An F atom (in C5H2F5O2; bonded to C; one of 4 alike) of reacted hexafluoroacetylacetone (enol) (split into C5H2F5O2 (on Ti) and F (on Ti)) on bare TiN(100) (coverage 0.86 per nm²) was studied in r²SCAN on r²SCAN+rVV10 geometries (remark: other products may be lower), where its Bader charge on F in the ground state equals -0.67 e, its Bader charge on F in the core-hole state, including the charge of the hole equals 0.03 e, its number of electrons gained by the adsorbate on core-hole formation from Bader analysis, which overestimates the charge transfer equals 0.50 and its range of initial-state F 1s core-level shifts among like atoms (max − min) equals 0.16 eV.